Calculated properties

## clean ruthenium (0001) surface, ordered monolayer of the thiol C6H5F9S (R-SH → RS* + ½ H2, R = 1H,1H,2H,2H-perfluorohexyl), Γ = 2.27 molecules nm⁻², 1/cell
optB88-vdW on rev-vdW-DF2 geometries results
remark: not checked against measurements
reaction energy per molecule (from the uncoated surface and the gas, negative if favourable): -2.68 eV

## clean gold (111) surface, ordered monolayer of the carboxylic acid C12H25NO2 (R-COOH → RCOO* + ½ H2, R = 11-aminoundecyl), Γ = 3.92 molecules nm⁻², 2/cell
optB88-vdW on rev-vdW-DF2 geometries results
remark: not checked against measurements; without the herringbone reconstruction
reaction energy per molecule (from the uncoated surface and the gas, negative if favourable): -1.16 eV

## clean tungsten (110) surface, ordered monolayer of the carboxylic acid C11H5F17O2 (R-COOH → RCOO* + ½ H2, R = 1H,1H,2H,2H-perfluorodecyl), Γ = 2.83 molecules nm⁻², 1/cell
r²SCAN+rVV10 on rev-vdW-DF2 geometries results
remark: not checked against measurements; a carboxylate has bent over, and binds through its carbon too
reaction energy per molecule (from the uncoated surface and the gas, negative if favourable): -3.09 eV

## bare (100)-oriented TiN surface, ordered monolayer of the alcohol C10H5F17O (R-OH → RO* + ½ H2, R = 1H,1H,2H,2H-perfluorodecyl), Γ = 2.8 molecules nm⁻², 1/cell
r²SCAN+rVV10 on rev-vdW-DF2 geometries results
remark: not checked against measurements
reaction energy per molecule (from the uncoated surface and the gas, negative if favourable): -2.19 eV
work function of the uncoated surface: 2.79 eV

## bare (10-10)-oriented AlN surface, ordered monolayer of the phosphonic acid C12H11O3P (R-PO(OH)2 → RPO3H* + H*, R = biphenyl-4-yl, H* on a surface anion), Γ = 3.24 molecules nm⁻², 1/cell
rev-vdW-DF2 results
remark: not checked against measurements; protons moved, so the layer isn't quite the equation's product
reaction energy per molecule (from the uncoated surface and the gas, negative if favourable): -7.14 eV
reaction energy per area (from the uncoated surface and the gas, negative if favourable): -23.1 eV/nm²

## clean rhodium (111) surface, ordered monolayer of the sulfonic acid C18H38O3S (R-SO3H → RSO3* + ½ H2, R = octadecyl), Γ = 4.6 molecules nm⁻², 2/cell
BEEF-vdW on rev-vdW-DF2 geometries results
remark: not checked against measurements
reaction energy per molecule (from the uncoated surface and the gas, negative if favourable): -1.67 eV
work function of the uncoated surface: 5.36 eV

## uncoated rutile-phase TiO2(110), ordered monolayer of the carboxylic acid C19H38O2 (R-COOH → RCOO* + H*, R = octadecyl, H* on a surface anion), Γ = 5.23 molecules nm⁻², 2/cell
optB88-vdW on rev-vdW-DF2 geometries results
remark: not checked against measurements; sensitive to the slab's thickness; not every molecule is bonded to the surface; protons moved, so the layer isn't quite the equation's product
reaction energy per molecule (from the uncoated surface and the gas, negative if favourable): -3.54 eV

## bare rutile SnO2(110), ordered monolayer of the carboxylic acid C9H18O2 (R-COOH → RCOO* + H*, R = octyl, H* on a surface anion), 3.11 molecules per nm², 2 per cell
r²SCAN+rVV10 on rev-vdW-DF2 geometries results
remark: not checked against measurements; sensitive to the slab's thickness
reaction energy per molecule (from the uncoated surface and the gas, negative if favourable): -3.20 eV